Formula & Symmetry & System & Theory & Remark & Result \\
\hline
LaFe2Si & R3m & V_Fe[0] (site 2 of 2), supercell size: 32 atoms & MGGAC & doubtful & total spin magnetic moment of the cell 30.16 μB \\
CaLaPTe & R3m & neutral La vacancy, 28-atom cell & MS2 & doubtful: the moment doesn't fit the electron count, so bands are partly filled on this k-mesh & total spin magnetic moment of the cell 2.504 μB; largest on-site spin moment 0.259 μB \\
Cd2Zn2SSe3 & Amm2 & Bi_Se (site 2 of 2), substitution level 1/12 & DFT-r2SCAN & - & total spin magnetic moment of the cell 1 μB; largest on-site spin moment 0.242 μB \\
Ba3NiO4 & R-3c & Ta_Ni, substitution level 1/4 & PBEsol+U & - & total spin magnetic moment of the cell 5 μB; largest on-site spin moment 1.524 μB \\
In7GaP7As & Pm & V_In[0] (site 5 of 7), supercell size: 32 atoms & DFT (LDA) & doubtful & total spin magnetic moment of the cell 0.996 μB \\
Ba3In2O5Cl2 & I4/mmm & S substituting for Cl, 1 in 4 & rev-vdW-DF2 & doubtful: the moment doesn't fit the electron count, so bands are partly filled on this k-mesh & total spin magnetic moment of the cell 0.751 μB; largest on-site spin moment 0.259 μB \\
GaAl3N4 & Cc & Zn substituting for Ga, 1 in 4 & DFT-r2SCAN & - & total spin magnetic moment of the cell 1 μB; largest on-site spin moment 0.248 μB \\
enargite-type Cu3PS4 & - & Mn_Cu (site 1 of 2), substitution level 1/12 & DFT (LDA) & - & total spin magnetic moment of the cell 4 μB; largest on-site spin moment 3.474 μB \\
InAlAsSb & P-4m2 & Sb_Al[0], supercell size: 32 atoms & DFT-r2SCAN & doubtful & total spin magnetic moment of the cell 0.222 μB; largest on-site spin moment 0.038 μB \\
MgZn5S5Se & R3m & As_S (site 4 of 5), substitution level 1/20 & HLE16 & - & total spin magnetic moment of the cell 1.002 μB; largest on-site spin moment 0.414 μB \\
CaThI6 & R-3 & Ca_Th[0], supercell size: 32 atoms & DFT-r2SCAN & - & total spin magnetic moment of the cell 2 μB; largest on-site spin moment 0.208 μB \\
ilmenite-type MgGeO3 & R-3 & Co_Mg, dopant: Co, 25% & DFT-PBEsol & - & total spin magnetic moment of the cell 3 μB; largest on-site spin moment 2.501 μB \\
SrSnSeTe & Pmm2 & Sn_Te[0], supercell size: 32 atoms & DFT-r2SCAN & doubtful: the moment doesn't fit the electron count, so bands are partly filled on this k-mesh & total spin magnetic moment of the cell 1 μB; largest on-site spin moment 0.412 μB \\
CuIn4AlO8 & F-43m & Cu_In[0], supercell size: 28 atoms & HSE12 & - & total spin magnetic moment of the cell 2.11 μB; largest on-site spin moment 0.816 μB \\
MgV2HfO6 & R3 & Va_V[0] (site 1 of 2), supercell size: 40 atoms & optB88-vdW & - & total spin magnetic moment of the cell 11 μB; largest on-site spin moment 1.780 μB \\
RbCuCl3 & I4/mmm & O_i[0], supercell size: 30 atoms & optPBE-vdW & - & total spin magnetic moment of the cell 0.049 μB; largest on-site spin moment 0.062 μB \\
wolframite-type InVO4 & - & Mn_In, substitution level 1/4 & rMS-RPBEl & - & total spin magnetic moment of the cell 4 μB; largest on-site spin moment 3.628 μB \\
Ruddlesden-Popper Ba2SnO4 & - & As_O (next to 1 Sn), substitution level 1/20 & RS-DDH & - & total spin magnetic moment of the cell 1 μB; largest on-site spin moment 0.383 μB \\
MnNi14As & P4/mmm & V_Ni[0] (site 3 of 5), supercell size: 32 atoms & HISS & - & total spin magnetic moment of the cell 29.16 μB; largest on-site spin moment 4.065 μB \\
geikielite (MgTiO3) & R-3 & Cd substituting for Ti, 25% Cd & LDA (VWN) & - & total spin magnetic moment of the cell 2 μB; largest on-site spin moment 0.398 μB \\
Hf2NbMn8Al & P3m1 & Sc_Hf (next to 3 Al, 12 Mn and 1 Nb), substitution level 1/6 & BEEF-vdW & doubtful & total spin magnetic moment of the cell 4.553 μB \\
CdZn3S2Te2 & P3m1 & As_Te (site 1 of 2), substitution level 1/8 & r2SCAN+D4 & doubtful: the moment doesn't fit the electron count, so bands are partly filled on this k-mesh & total spin magnetic moment of the cell 0.556 μB; largest on-site spin moment 0.092 μB \\
Sr2H2BrI & P4mm & S_Br, substitution level 1/4 & AM05 & - & total spin magnetic moment of the cell 0.999 μB; largest on-site spin moment 0.548 μB \\
CdHgZnTe3 & P3m1 & Ga_Zn (site 2 of 2), substitution level 1/8 & DFT-PBEsol & doubtful: the moment doesn't fit the electron count, so bands are partly filled on this k-mesh & total spin magnetic moment of the cell 0.556 μB; largest on-site spin moment 0.116 μB \\
MgSe & P42/mnm & Bi substituting for Se, 1 in 16 & MVS & - & total spin magnetic moment of the cell 0.997 μB; largest on-site spin moment 0.423 μB \\
TiPdPb & F-43m & Pb_Pd[0], supercell size: 24 atoms & DFT-r2SCAN & doubtful: the moment doesn't fit the electron count, so bands are partly filled on this k-mesh & total spin magnetic moment of the cell 2.741 μB; largest on-site spin moment 0.728 μB \\
cotunnite HfO2 & - & Gd_Hf, dopant: Gd, 12.5% & PBEsol+U & doubtful & total spin magnetic moment of the cell 7.085 μB; largest on-site spin moment 6.846 μB \\
ZnAl2GeN4 & I-42m & Bi_Zn, substitution level 1/5 & DFT (LDA) & doubtful & total spin magnetic moment of the cell 0.007 μB; largest on-site spin moment 0.000 μB \\
Cs2MnZnF6 & Fm-3m & Al_Zn, substitution level 1/4 & DFT-r2SCAN & doubtful: the moment doesn't fit the electron count, so bands are partly filled on this k-mesh & total spin magnetic moment of the cell 20.41 μB; largest on-site spin moment 4.491 μB \\
BaMgPF & P4/nmm & V_P[0], supercell size: 64 atoms & MS0 & doubtful: the moment doesn't fit the electron count, so bands are partly filled on this k-mesh & total spin magnetic moment of the cell 0.749 μB; largest on-site spin moment 0.013 μB \\
FeC6N6H8O2 & C2/m & S_O, substitution level 1/4 & r2SCAN+rVV10 & - & total spin magnetic moment of the cell 8 μB; largest on-site spin moment 3.687 μB \\
Ca2VO3 & C2/m & Va_O[0] (next to 3 Ca and 3 V), supercell size: 48 atoms & r2SCAN+D3(BJ)-ATM & - & total spin magnetic moment of the cell 0.000 μB; largest on-site spin moment 2.316 μB \\